Within PBEsol ΔSCF on r2SCAN+rVV10 geometries, a C atom (in C6H14N; bonded to H, N and 2 C; C-N 1.48 Å, C-C 1.53 Å) of the adsorbed product of the step SiH3* → SiH2* + H* (earlier: SiH3(NiPr2) dissociates at its bond to NiPr2) on clean (101)-oriented anatase-type TiO2 surface (θ = 0.86 nm⁻²) (remark: not checked against measurements; the product may have lower forms) is found to have a core-level C 1s binding-energy shift (relative to C bonded to H, N and 2 C in gaseous SiH3(NiPr2)) of -0.99 eV.
the product complex of the gas-phase silylation Al(N(CH3)2)3 + Si2H6 → Al(N(CH3)2)2(SiH3) + SiH3N(CH3)2 (singlet) was studied in ωB97X-D3(BJ), where its S − S(separated reactants) at 298 K and 1 bar equals -173.6 J/(mol K), its r_N–Si (extra reactant–reactant bond) equals 2.28 angstrom, its Mayer bond order (MBO) of the additional N–Si bond linking the reactants equals 0.36 and its Hirshfeld partial charge summed over the first reactant's atoms equals 0.18 e.
Within DD-RSH-CAM, a Re atom occupying an Al lattice site (Re_Al) in zinc-blende aluminum phosphide is found to have a d_NN(Re–P) at q = +2 of 2.31 angstrom, a Re displacement from the ideal lattice site, charge state +2 of 0.06 angstrom, a d_NN(Re–P) at q = +1 of 2.30 angstrom, a Re displacement from the ideal lattice site, charge state +1 of 0.04 angstrom, a d_NN(Re–P) at q = 0 of 2.31 angstrom and a Re displacement from the ideal lattice site, charge state 0 of 0.01 angstrom.
The ligand transfer F* + SiCl4 → Cl* + SiFCl3, which hands Cl to a top In atom (originally bonded to 6 F; already with 2 Cl in place of as many F) on InF3(01-12) (1.17 nm² supercell) was studied in rev-vdW-DF2//r2SCAN+rVV10 (remark: r2SCAN+rVV10 missed its lab check on barriers; a higher saddle may lie on the way; other bonds change too; the saddle covers only a later part of the step; the saddle covers only part of the step), where its reverse activation barrier relative to the adsorbed products equals 1.82 eV.
The etch step (*Ge)2(*GeBr)GeBr + HF(g) → (*Ge)2(*GeBr)GeF + HBr(g) (HF replacing Br) on Br-Ge(100) surface (2×1, 1 Br on each dimer atom) (cell area 1.28 nm²) was studied in r2SCAN+rVV10, where its ZPE(TS) − ZPE(adsorbed reactant) equals -0.12 eV, its ΔE_ZPE of the transition state vs. separated reactants equals -0.06 eV, its zero-point contribution to the adsorption energy of the reactant equals 0.05 eV and its zero-point energy correction to the reaction energy from separated reactants to separated products equals -0.05 eV.
Within DD-PBE0 on HSE06 geometries, the La-N pair (La_Zr–N_O) in monoclinic zirconia [No. 14] (charge +3, spin 1/2, on the O site with 3 Zr at a mean 2.09 Å, about C1 symmetry, nucleus: Zr with 7 O at 2.02 to 2.30 Å and 1 N at 2.58 Å, 2.58 Å from the atom with the most spin) is found to have an integrated spin magnetization in the atom's Voronoi volume of 0.003 electrons.
Within HSE06, an adatom of S on free-standing monolayer 1T-PtSe2 (remark: such sites, shapes and spins missed their lab check) is found to have a net spin magnetic moment (q = 0) of 0.0 Bohr magnetons, a minimum S–Se distance for defect charge 0 of 2.14 angstrom, a net Bader charge of S in the 0 charge state of -0.25 e, a net spin magnetic moment (q = -1) of 1 Bohr magnetons, a minimum S–Se distance for defect charge -1 of 2.13 angstrom and an elevation of the sulfur atom above the sheet's outer plane of atoms with charge -1 of 1.90 angstrom.
Within transition-state theory on r2SCAN+rVV10, a single Ag adatom on 3% biaxially tensile-strained Ru(0001) (remark: not checked against measurements; only a scale, as the barrier is under 3 kT) is found to have a hopping rate per path in the easiest direction at 100 °C of 1e+11 s⁻¹, a hopping rate per path in the easiest direction at 250 °C of 2.1e+11 s⁻¹ and a hopping rate per path in the easiest direction at 400 °C of 3.1e+11 s⁻¹.